DFT results

When the coherent twin interface on the (111) plane in InP (indium phosphide) (F-43m, No. 216) (rotation twin, with 10×10²⁰ conduction electrons per cubic centimetre) is calculated with PBEsol on r2SCAN geometries (remark: not checked against measurements), the fault energy is 9.8 mJ/m².